r2SCAN+rVV10 gives a surface N atom (bonded to 3 Si; 2.0 Å below the adsorbate-free surface's top heavy atom; one of 2 alike) beside reacted AlMe3 (split into CH3Al (on N) and 2 × CH3 (on Si)) on pristine (10-10) facet of β-phase Si3N4 (surface coverage 0.76 nm⁻²) (remark: other products may be lower) a shortest N-Si bond distance of 1.74 Å and a length of the longest nitrogen–silicon bond of 1.77 Å.
r2SCAN+rVV10 predicts that an N atom (bonded to 3 Si of the surface) of reacted NF3 (split into N (on Si) and 3 × F (on Si)) on Si(100)-2×1 surface saturated with H–Si–Si–NH2 dimers, all oriented the same way within a row (surface coverage 0.85 nm⁻²) (remark: other products may be lower) has a shortest N(adsorbate)–Si(surface) bond length of 1.73 Å, a max. N-Si bond length (adsorbate-substrate) of 1.77 Å and a height above the topmost non-hydrogen atom of the adsorbate-free surface of -1.4 Å.